Calculated properties

## CaCuBi (space group P63/mmc, hexagonal), electron carriers
r²SCAN + spin-orbit coupling results
remark: The undoped crystal's own electrons and holes change the coefficient by 10 μV/K or more up to 10²⁰ per cm³ at 300 K, up to 10²¹ at 600 K and up to 10²¹ at 900 K, and the second set's often at heavier doping and lower temperature too. Those values hang on the overlap, and on giving electrons and holes the same relaxation time. r2SCAN can close a real gap
Seebeck coefficient at 900 K (doping 1e+18 per cm³): -51 μV/K
Seebeck coefficient at 900 K (doping 1e+19 per cm³): -53 μV/K
Seebeck coefficient at 900 K (doping 1e+20 per cm³): -75 μV/K
Seebeck coefficient at 900 K (doping 1e+21 per cm³): -111 μV/K

## CsCuS4 (space group P212121, orthorhombic), p-type transport
r²SCAN + spin-orbit coupling results
remark: The holes are so heavy that they may hop rather than move in bands, which the calculation assumes
Seebeck coefficient at 900 K (doping 1e+18 per cm³): 828 μV/K
Seebeck coefficient at 900 K (doping 1e+19 per cm³): 629 μV/K
Seebeck coefficient at 900 K (doping 1e+20 per cm³): 431 μV/K
Seebeck coefficient at 900 K (doping 1e+21 per cm³): 230 μV/K

## Ba2BiNbO6 (space group R-3, rhombohedral), electron carriers
HSE06 + spin-orbit coupling results
Seebeck coefficient at 900 K (doping 1e+18 per cm³): -670 μV/K
Seebeck coefficient at 900 K (doping 1e+19 per cm³): -472 μV/K
Seebeck coefficient at 900 K (doping 1e+20 per cm³): -279 μV/K
Seebeck coefficient at 900 K (doping 1e+21 per cm³): -117 μV/K

## lithium niobite (space group R3m, rhombohedral), p-type transport
HSE06 + spin-orbit coupling results
Seebeck coefficient at 900 K (doping 1e+18 per cm³): 602 μV/K
Seebeck coefficient at 900 K (doping 1e+19 per cm³): 405 μV/K
Seebeck coefficient at 900 K (doping 1e+20 per cm³): 217 μV/K
Seebeck coefficient at 900 K (doping 1e+21 per cm³): 99 μV/K

## Ta3AlC2 MAX phase, electron carriers
r²SCAN + spin-orbit coupling results
remark: The undoped crystal's own electrons and holes change the coefficient by 10 μV/K or more up to 10²⁰ per cm³ at 300 K, up to 10²¹ at 600 K and up to 10²¹ at 900 K, and the second set's often at heavier doping and lower temperature too. Those values hang on the overlap, and on giving electrons and holes the same relaxation time. r2SCAN can close a real gap. HSE06 gives these bands no gap
Seebeck coefficient at 900 K (doping 1e+18 per cm³): -14 μV/K
Seebeck coefficient at 900 K (doping 1e+19 per cm³): -15 μV/K
Seebeck coefficient at 900 K (doping 1e+20 per cm³): -25 μV/K
Seebeck coefficient at 900 K (doping 1e+21 per cm³): -72 μV/K

## orthorhombic silicon diselenide, electron carriers
r²SCAN + spin-orbit coupling results
Seebeck coefficient at 900 K (doping 1e+18 per cm³): -606 μV/K
Seebeck coefficient at 900 K (doping 1e+19 per cm³): -409 μV/K
Seebeck coefficient at 900 K (doping 1e+20 per cm³): -220 μV/K
Seebeck coefficient at 900 K (doping 1e+21 per cm³): -90 μV/K

## lithium hexahydroxoplatinate(IV) (space group P-3, trigonal), p-type transport
HSE06 + spin-orbit coupling results
remark: The holes are so heavy that they may hop rather than move in bands, which the calculation assumes
Seebeck coefficient at 900 K (doping 1e+18 per cm³): 846 μV/K
Seebeck coefficient at 900 K (doping 1e+19 per cm³): 648 μV/K
Seebeck coefficient at 900 K (doping 1e+20 per cm³): 449 μV/K
Seebeck coefficient at 900 K (doping 1e+21 per cm³): 247 μV/K

## platinum disulfide (space group R-3m, rhombohedral), electron carriers
r²SCAN + spin-orbit coupling results
Seebeck coefficient at 900 K (doping 1e+18 per cm³): -763 μV/K
Seebeck coefficient at 900 K (doping 1e+19 per cm³): -567 μV/K
Seebeck coefficient at 900 K (doping 1e+20 per cm³): -372 μV/K
Seebeck coefficient at 900 K (doping 1e+21 per cm³): -197 μV/K

## Rb2PtH4 (space group P42/mnm), holes
r²SCAN + spin-orbit coupling results
remark: The holes are so heavy that they may hop rather than move in bands, which the calculation assumes
Seebeck coefficient at 900 K (doping 1e+18 per cm³): 848 μV/K
Seebeck coefficient at 900 K (doping 1e+19 per cm³): 650 μV/K
Seebeck coefficient at 900 K (doping 1e+20 per cm³): 451 μV/K
Seebeck coefficient at 900 K (doping 1e+21 per cm³): 248 μV/K

## Ca2Bi2O5 (space group P-1, triclinic), p-type transport
r²SCAN + spin-orbit coupling results
remark: The holes are so heavy that they may hop rather than move in bands, which the calculation assumes
Seebeck coefficient at 900 K (doping 1e+18 per cm³): 758 μV/K
Seebeck coefficient at 900 K (doping 1e+19 per cm³): 560 μV/K
Seebeck coefficient at 900 K (doping 1e+20 per cm³): 361 μV/K
Seebeck coefficient at 900 K (doping 1e+21 per cm³): 160 μV/K

## Ba2YGeS5 (space group Cmc21, orthorhombic), electron carriers
r²SCAN + spin-orbit coupling results
remark: The undoped crystal's own electrons and holes change the coefficient by 10 μV/K or more up to 10²⁰ per cm³ at 300 K, up to 10²¹ at 600 K and up to 10²¹ at 900 K, and the second set's often at heavier doping and lower temperature too. Those values, of which some even have their sign reversed, hang on the overlap, and on giving electrons and holes the same relaxation time. r2SCAN can close a real gap. HSE06 gives these bands no gap
Seebeck coefficient at 900 K (doping 1e+18 per cm³): 0 μV/K
Seebeck coefficient at 900 K (doping 1e+19 per cm³): 0 μV/K
Seebeck coefficient at 900 K (doping 1e+20 per cm³): 1 μV/K
Seebeck coefficient at 900 K (doping 1e+21 per cm³): 5 μV/K

## BaMo4O8(PO4)2 (space group I-42m, tetragonal), p-type transport
HSE06 + spin-orbit coupling results
Seebeck coefficient at 900 K (doping 1e+18 per cm³): 807 μV/K
Seebeck coefficient at 900 K (doping 1e+19 per cm³): 608 μV/K
Seebeck coefficient at 900 K (doping 1e+20 per cm³): 410 μV/K
Seebeck coefficient at 900 K (doping 1e+21 per cm³): 214 μV/K